Calculated properties

NbTa₂P₃ (P-62m) by PET-OMat-S (machine-learned potential) => lowest optical phonon at the zone centre (negative if imaginary) 138.1 cm⁻¹
SnSi₇ (C2/m) by PET-OMat-S (machine-learned potential) => energy of formation 0.08 eV/atom
Ti2Pt2GeSi (R3m) by PET-MAD-S 1.6 (machine-learned potential) => elastic constant C44 61.69 GPa, Poisson's ratio (Hill average) 0.320, longitudinal speed of sound in a polycrystal 5.241 km/s, transverse speed of sound in a polycrystal 2.694 km/s, elastic Debye temperature 348.3 K
MoW₂ (Fmmm), (010) slab, 4.5 Å thick layer by PBEsol => mean distance to the nearest neighbour 2.570 Å, distance between the film's outermost nuclei 2.041 Å, shortest distance between two atoms 2.557 Å